First-principles data

Within r2SCAN, orthorhombic ZrAuZnGa in Pmmm is found to have a calculated electronic band gap of 0.00 eV. Within HSE06, KMnBrCl2 in P4/mmm is found to have a calculated electronic band gap of 5.03 eV. Eu2Zn2O2SeS in P3m1 was studied in HSE06, where its calculated electronic band gap equals 0.84 eV. tetragonal Th5Ge4As in I4/m was studied in r2SCAN, where its calculated electronic band gap equals 0.00 eV. Within HSE06, Na3TaSe3S in R3m is found to have a calculated electronic band gap of 3.70 eV. orthorhombic SrCe2ZnN4 in Cmcm was studied in HSE06, where its calculated electronic band gap equals 2.28 eV. TiNbZn in C2/m was studied in r2SCAN, where its calculated electronic band gap equals 0.00 eV. Within HSE06, tetragonal Ba3VO5 in P4/ncc is found to have a calculated electronic band gap of 2.53 eV. rhombohedral Cs2SrZn3F12 in R-3m was studied in HSE06, where its calculated electronic band gap equals 0.00 eV. SrAg(CO3)2 in C2/c was studied in HSE06, where its calculated electronic band gap equals 1.38 eV. triclinic aluminum vanadate (AlVO4) in P-1 was studied in GW (G0W0@r2SCAN), where its calculated electronic band gap equals 5.60 eV. monoclinic potassium hexafluorocobaltate(III) (K3CoF6) in C2/m was studied in HSE06, where its calculated electronic band gap equals 4.18 eV. Within HSE06, rhombohedral SmAm4Se5 in R-3m (remark: 4f levels left out) is found to have a calculated electronic band gap of 0.00 eV. tetragonal Ba5GaI4 in I4/m was studied in r2SCAN+rVV10, where its calculated electronic band gap equals 0.00 eV. trigonal SrMg2Ag2In in P-3m1 was studied in r2SCAN, where its calculated electronic band gap equals 0.00 eV. Within r2SCAN+rVV10, C5H13NO in P21/c is found to have a calculated electronic band gap of 5.42 eV. Within HSE06, monoclinic C5H8BF3N2 in P2_1/m is found to have a calculated electronic band gap of 5.17 eV. orthorhombic calcium carbide (CaC2) in Immm was studied in HSE06, where its calculated electronic band gap equals 3.78 eV. Within HSE06, hexagonal RaCdOTe in P6_3mc is found to have a calculated electronic band gap of 2.39 eV. orthorhombic strontium cerate was studied in HSE06, where its calculated electronic band gap equals 4.22 eV. Within r2SCAN, tetragonal Ca2MgNi3Ge4 in P-4m2 is found to have a calculated electronic band gap of 0.00 eV. Within HSE06, monoclinic C16H14Br2N2 in P2_1/c is found to have a calculated electronic band gap of 4.05 eV. orthorhombic LiPd3Ga in Cmcm was studied in r2SCAN, where its calculated electronic band gap equals 0.00 eV. Within HSE06, monoclinic Mg3NpZr2N6 in C2/m is found to have a calculated electronic band gap of 1.15 eV. Within HSE06, triclinic Co3Fe4(PO4)6 in P-1 is found to have a calculated electronic band gap of 2.75 eV. triclinic C6H6B2O4F2 in P-1 was studied in HSE06, where its calculated electronic band gap equals 3.84 eV. cubic CaMgHgPb in F-43m was studied in HSE06, where its calculated electronic band gap equals 0.00 eV. tetragonal Fr3PtO4 in I4/mmm was studied in HSE06, where its calculated electronic band gap equals 2.00 eV. Within HSE06, CsLiNpBr5 in P-1 is found to have a calculated electronic band gap of 3.52 eV. Within r2SCAN+rVV10, tetragonal CaAgBi2 in P4/mmm is found to have a calculated electronic band gap of 0.00 eV. Within HSE06, triclinic CaAl2SiO6 in P1 is found to have a calculated electronic band gap of 6.62 eV. orthorhombic K2Ni3Se4 in Fddd was studied in HSE06, where its calculated electronic band gap equals 1.67 eV.